First-principles data

- trigonal Sc<sub>6</sub>SnPbS (P3m1): DFT (LDA) (remark: doubtful: it includes the strain energy of another functional's geometry) alloy formation enthalpy from the P-3m1 parent compounds Sc<sub>6</sub>Sn<sub>2</sub>S and Sc<sub>6</sub>Pb<sub>2</sub>S 0.408 meV per atom